K3Nd(PO4)2 (P21/m): theory against experiment

Density: expt.: 3.75 g/cm³ (monoclinic, from lattice constants) | calculated: DFT (r2SCAN) 3.74 g/cm³; r2SCAN+rVV10 3.81 g/cm³